When HfCl4 adsorbed on a full inhibitor layer of trimethoxy(propyl)silane (bound by Si(nPr)(OMe)3 + H* → SiC5H13O2* + CH4O; 2.8 per nm²) on amorphous SiO2 with 4.1 OH/nm² (slab cell with a surface area of 1.45 nm²) is calculated with transition-state theory on optB88-vdW//r2SCAN+rVV10 (remark: not checked against measurements; one patch of a glass that a learned potential made; the slab has a lower form; with estimated vibrations), the Arrhenius activation energy of molecular desorption at 250 °C is 1.02 eV, the log10(k_des/s⁻¹) for molecular desorption at 150 °C is 6.9, the log10(k_des/s⁻¹) for molecular desorption at 250 °C is 9.2 and the log10(k_des/s⁻¹) for molecular desorption at 350 °C is 10.8.
When tetrakis(dimethylamido)hafnium adsorbed on a full inhibitor layer of pyridine (bound by pyridine → pyridine*; 2.5 per nm²), less one molecule per cell, on clean Ru(0001) surface (slab cell with a surface area of 1.57 nm²) is calculated with transition-state theory on optB88-vdW//r2SCAN+rVV10 (remark: not checked against measurements; with estimated vibrations), the Arrhenius activation energy of molecular desorption at 250 °C is 1.16 eV, the log10(k_des/s⁻¹) for molecular desorption at 150 °C is 5.3, the log10(k_des/s⁻¹) for molecular desorption at 250 °C is 8.0 and the log10(k_des/s⁻¹) for molecular desorption at 350 °C is 9.7.